With HSE06, we obtain for cubic Ge1 Os1 [P213, #198] a calculated smallest direct gap of 0.99 eV.
Calculations on monoclinic N1 O1 Zr3 [C2/m, #12] with r2SCAN yield a bulk modulus of 187 GPa.
With LDA, we obtain for V2Co3Ga3 [Immm] a bulk modulus of 218 GPa.
With r2SCAN, we obtain for NdFeGe2 [Cmcm] (no spin) a ΔHf of -0.39 eV per atom.
With r2SCAN, we obtain for Zr3GaO [Cmcm] a phonon-limited resistivity along the most conductive direction at 300 K of 21.83 uOhm cm.
With r2SCAN+DMFT at 600 K with a fixed double counting, we obtain for orthorhombic Co2 Cu1 Ge2 [Pmma, #51] (remark: with mostly assumed scattering) a κel (DMFT, PM phase, T = 600 K) of 38.5 W m⁻¹ K⁻¹.
Calculations on monoclinic Cd3TeO6 with HSE06 (remark: without LO-TO splitting) yield a highest phonon wavenumber at q = 0 (without LO–TO splitting) of 728 1/cm.
With r2SCAN, from the optical spectrum, we obtain for tetragonal Lu11 Sn10 [I4/mmm, #139] a free-carrier plasma energy of 1.67 eV.
With r2SCAN+rVV10, we obtain for kesterite Cu2ZnGeS4 [I-4] a total magnetic moment per atom of 0.00 Bohr magnetons per atom.
With HSE06, with r2SCAN's spin-orbit correction, we obtain for trigonal Cd1 Hg1 S2 [P3m1, #156] a calculated photodiode band gap of 1.15 eV.
With HSE06, we obtain for monoclinic In2 Te6 Zn3 [C2, #5] a calculated smallest direct gap of 1.61 eV.
Calculations on AgHg2InTe4 [I-42m] with Boltzmann equation in r2SCAN (remark: without scattering by electrons) yield a max/min LTC anisotropy at 300 K (DFT-r2SCAN + BTE) of 1.08, a κ_lat along the lowest-conductivity axis (T = 300 K, BTE, r²SCAN) of 0.78 W m⁻¹ K⁻¹ and an orientationally averaged κ_lat at 300 K from r2SCAN of 0.82 W m⁻¹ K⁻¹.